Computed values

As measured, MoSe2 (phase not stated) has a hole mass of 0.75 m_e (monolayer, spin-resolved, heavier of two spin-split valence bands). LDA predicts that molybdenum(IV) selenide (P6̄m2, No. 187) has a hole eff. mass (directional harmonic avg.) of 1.301 m₀ and a median optical transition energy of 3.698 eV.